Simulation summary

At the HSE06 hybrid DFT level, the (111) surface of Mg3ZnO4 in P4/mmm (ending in MgO over MgO and MgO, from the bulk band edges) shows an electron affinity of 0.93 eV. At the HSE06 hybrid DFT level, the (011) facet of K2PtTe2 in Immm, orthorhombic (outermost layer K, subsurface Te, from the bulk band edges) shows an electron affinity of 2.36 eV. At the HSE06 hybrid DFT level, the (100) surface of Zn2TeSe in P-4m2 (ending in ZnSe over ZnTe, from the bulk band edges) shows an electron affinity of 3.77 eV. According to r2SCAN meta-GGA, the (101) surface of HfZrO4 in I41md (ending in 2 O over 2 O and Hf3Zr, from the bulk band edges) has an electron affinity of 2.74 eV. At the r2SCAN+U level, the (001) facet of ZnMoF5 in C2/c, monoclinic (outermost layer a half layer of ZnF, subsurface F, from the bulk band edges) shows an electron affinity of 4.66 eV. According to r2SCAN meta-GGA, the (001) facet of CaYCuSe3 in Cmcm, orthorhombic (outermost layer a half layer of CaCuSe, subsurface Se, from the bulk band edges) has an electron affinity of 3.88 eV. According to r2SCAN meta-GGA, the (110) surface of RbNdW2O8 in C2/c (ending in O over 2 O, from the bulk band edges) (remark: 4f levels left out) has an electron affinity of 3.30 eV. According to r2SCAN meta-GGA, the (001) facet of melilite-type Ba2MgSi2O7 (outermost layer 2 Ba, subsurface 2 O, from the bulk band edges) has an electron affinity of -1.89 eV. At the r2SCAN meta-GGA level, the (001) facet of FeCr2Se4 in C2/m, monoclinic (outermost layer Se, subsurface Cr, from the bulk band edges) shows an electron affinity of 4.91 eV. According to r2SCAN+rVV10, the (110) facet of PbSe2 in C2/m, monoclinic (outermost layer Se, subsurface Pb, from the bulk band edges) has an electron affinity of 4.63 eV. According to HSE06 hybrid DFT, the (110) facet of ordered CuGaTe1.5S0.5 in C2, monoclinic (outermost layer Cu, subsurface Te, from the bulk band edges) has an electron affinity of 3.85 eV. According to r2SCAN meta-GGA, the (11-20) surface of skutterudite Co2Ge3S3 in R-3 (ending in S over Ge, from the bulk band edges) has an electron affinity of 4.06 eV.